DFT results

YPt4Ge (Pmma), (001) surface, 20.5 Å film by hybrid DFT (HSE06) -> theoretical E_g 0.00 eV
monoclinic Mg3S2Se (Cc), (010) face, 18.3 Å thick film by LAK -> theoretical E_g 3.79 eV
Ba4As2Se (Fd-3m) by hybrid DFT (HSE06) -> theoretical E_g 1.68 eV
ZrGe3, (001) film, about 10 Å thick by HISS -> theoretical E_g 0.00 eV
cubic Bi5Se8 (F-43m), (001) face, 11.9 Å thick film by HISS -> theoretical E_g 0.00 eV
cubic Ti3In (Pm-3m), (111) face, 11.9 Å thick film by hybrid DFT (HSE06) -> theoretical E_g 0.00 eV
monoclinic Ti3MnO8 (Cm) by hybrid DFT (HSE06) -> theoretical E_g 2.56 eV
monoclinic Sr2ZnGeN (P21/m), (010) face, 5.6 Å thick film by r2SCAN+D3(BJ)-ATM -> theoretical E_g 0.00 eV
Sc2PdCu2, (110) film, about 12 Å thick (on the ordered crystal's own axes), with Ni for the outermost Cu by HSE12 -> theoretical E_g 0.00 eV
orthorhombic PdAg2 (Pnma), (001) face, 9.1 Å thick film by DFT (r2SCAN) -> theoretical E_g 0.00 eV
AuCu2 (I4/mmm), (110) surface, 4.3 Å film by hybrid DFT (HSE06) -> theoretical E_g 0.00 eV
tetragonal TiRh2Si (I4/mmm), (100) face, 3.9 Å thick film by hybrid DFT (HSE06) -> theoretical E_g 0.00 eV
MoSi2-type OsAl2, (100) face, 9.5 Å thick film by LAK -> theoretical E_g 0.00 eV
cubic CaMgAgGa (F-43m), (110) face, 9.8 Å thick film by r2SCAN+SOC -> theoretical E_g 0.00 eV
monoclinic Zn2SiF8 (C2/m), (100) face, 8.7 Å thick film by mBEEF -> theoretical E_g 4.85 eV
orthorhombic TaNi2Te2 (Pnma) by HSE06+D3(BJ) -> theoretical E_g 0.00 eV